First-principles data

## Li2BiAsCl12 (space group P-1)
r²SCAN+SOC results
CBM effective mass: 1.53 m_0